First-principles data

LaF3(0001), ligand transfer F* + Al(CH3)3 → CH3* + AlF(CH3)2, which hands CH3 to a top La atom (originally bonded to 9 F), 1.33 nm² cell by r²SCAN+rVV10 → C-La distance at the transition state (a bond that the reaction forms) 2.62 Å, Al-F distance at the transition state (a bond that the reaction forms) 1.77 Å, Al-C distance at the transition state (a bond that the reaction breaks) 2.78 Å, F-La distance at the transition state (a bond that the reaction breaks, shorter of two) 2.55 Å, F-La distance at the transition state (a bond that the reaction breaks, longer of two) 2.59 Å, lower bound on the transition state's imaginary frequency 180 cm-1